Simulation summary

HSE06 run on trigonal Na2BaS2 in P-3m1, trigonal finished: theoretical E_g = 4.0 eV
HSE06 run on orthorhombic HgAsP in Pna2_1, orthorhombic finished: theoretical E_g = 1.3 eV
r2SCAN run on orthorhombic LiLuTi2O6 in Pnma, orthorhombic finished: theoretical E_g = 3.4 eV
HSE06+D3 run on monoclinic Ga16W2O24Se3S in Pm, monoclinic finished: theoretical E_g = 2.1 eV